DFT results

| Compound | Symmetry | System | Functional | Shear modulus [GPa] | E [GPa] | experiment |
|---|---|---|---|---|---|---|
| half-Heusler RuZrSb | - | - | r²SCAN | 49 | 133 | - |
| A15 Mo3Os | Pm-3n | - | r²SCAN | 128 | 337 | - |
| CrCo2B4 | Immm | - | GGA-PBE | 176 | 442 | - |
| rhombohedral ordered EuGa0.5Al1.5 | R-3m, #166 | - | r²SCAN | 46 | 110 | - |
| Mo3O5F | Pmn21 | - | GGA-PBE | 115 | 295 | - |
| L12 Cu3Au | Pm-3m | - | r²SCAN | 52 | 140 | Cu3Au (fcc, Fm-3m): Young's modulus = 114.74 GPa (polycrystal) |
| hexagonal Cu5Ca | P6/mmm, #191 | - | r²SCAN | 43 | 113 | - |
| zircon-type samarium chromate(V) | - | - | GGA-PBE | 40.8 | 110 | - |
| Rh2Te | I4/mmm | - | GGA-PBE | 49 | 134 | - |
| Gd3AgGa5 | R32 | - | r²SCAN | 46 | 115 | - |
| hexagonal Sn2Sc7B10 | P-6m2, #187 | - | GGA-PBE | 117 | 275 | - |
| hexagonal PbRhLa | P-62m, #189 | - | r²SCAN | 20 | 55 | - |
| Al4CO4 | Cc | - | r²SCAN | 76.6 | 194 | - |
| NaBF4 | I-4 | - | GGA-PBE | 1 | 2 | - |
| tetragonal SnIr2SrAs | P4/nmm, #129 | - | r²SCAN | 45 | 121 | - |
| Li2CO3 | C2/m | - | r²SCAN+rVV10 | 19 | 50 | - |
| rhombohedral Be4MgY2S | R-3m, #166 | - | r²SCAN | 71 | 166 | - |
| orthorhombic lead monoxide | - | - | r²SCAN | 11.3 | 28 | - |
| cubic CoEuO3 | Pm-3m, #221 | - | GGA-PBE | 56 | 151 | - |
| orthorhombic CaLi3F5 | Cmcm, #63 | - | r²SCAN | 42 | 106 | - |
| Ta2N | Pnnm | - | GGA-PBE | 135.7 | 350 | Ta2N (P63/mmc): Young's modulus = 350 GPa (as-sputtered, less dense than annealed film, on sapphire, nanoindentation) |
| cubic perovskite HgCsF3 | - | - | r²SCAN | 19 | 52 | - |
| LiTiB4 | P6/mmm | - | r²SCAN | 122 | 286 | - |
| hexagonal Al3InO3N2 | P6_3mc, #186 | - | r²SCAN | 108 | 274 | - |
| tetragonal Ni2ThSi2 | I4/mmm, #139 | - | r²SCAN | 82 | 210 | - |
| rhombohedral PbSiF6 (lead fluosilicate) | R-3m, #166 | - | r²SCAN | 27 | 72 | - |
| rhombohedral Cd4Mg4La3 | R-3m, #166 | - | r²SCAN | 19.5 | 51.1 | - |
| tetragonal Be2Rh2Eu | I4/mmm, #139 | - | r²SCAN | 44.3 | 108 | - |
| tetragonal MgEuLa | I4mm, #107 | - | GGA-PBE | 17 | 41 | - |
| hexagonal Mo3LiC2O2 | P6_3/mmc, #194 | - | r²SCAN | 161 | 394 | - |
| tetragonal Ir2TaZr | P4/mmm, #123 | - | GGA-PBE | 71 | 192 | - |
| Ti3VB5O | Cmcm | no spin | r²SCAN | 207 | 492 | - |